First-principles data

When ordered Sn0.5Ge0.5Te (C2/m) (R-3m-type ordering) is calculated with DFT-HSE06, the theoretical band gap is 0.49 eV.